First-principles data

According to PBEsol, TaNi4Al5 (P4/mmm) (+1.5% biaxial strain in the (001) plane) has an electronic DOS in a window of about ±0.2 eV centered on the Fermi energy of 0.407 states/eV per atom and a mean biaxial stress (tension positive) of 3.027 GPa.

At the PBEsol level, La4AsTe7 (P-4m2) shows an electronic DOS in a window of about ±0.4 eV centered on the Fermi energy of 0.211 states/eV per atom, a modulus of rigidity (Hill average) of 31.03 GPa, an E_VRH of 79.69 GPa, a c11 of 100.7 GPa, a c12 of 58.13 GPa and a c13 of 35.37 GPa.